We ran r²SCAN on Li3GaSiO5 (Pna21) and found that its rms displacement at 298 K (Si, a) is 0.068 Å, its rms displacement at 298 K (Si, b) is 0.068 Å, its rms displacement at 298 K (Si, c) is 0.064 Å, its rms displacement at 298 K (O, a) is 0.082 Å, its rms displacement at 298 K (O, b) is 0.082 Å and its rms displacement at 298 K (O, c) is 0.082 Å.
We ran r²SCAN on HoB2C2 (P4/mbm) and found that its superconducting gap without 4f moments is 0.41 meV, its gap spread without 4f moments is 29 %, its London penetration depth without 4f moments is 45 nm, its coherence length without 4f moments is 270 nm, its Sommerfeld coefficient with phonon enhancement is 3.0 mJ/(K² mol of formula units) and its states of both spins at Fermi level is 0.17 per eV per atom.